DFT results

We ran r2SCAN on a Σ9(221) grain boundary in Co with S at interstitial site 1 and O at the tight substitutional site in a 2-fold supercell and found that its excess volume per unit area is 0.886 Å and its specific grain boundary resistance is 1.295 fΩ m². We ran r2SCAN on the Rh Σ3(111) grain boundary with P substituted at the loose site and Si at the tight site (2× supercell) and found that its excess volume per unit area is 1.79 Å and its specific grain boundary resistance is 1.158 fΩ m². When the Ru (10-12) grain boundary with substitutional O at the loose site is calculated with r2SCAN, the excess volume per unit area is 1.02 Å and the specific grain boundary resistance is 0.764 fΩ m². We ran r2SCAN on the vacancy-containing Co Σ9(221) GB (host atom missing from the site with large free volume) and found that its excess volume per unit area is 0.211 Å and its specific grain boundary resistance is 0.614 fΩ m².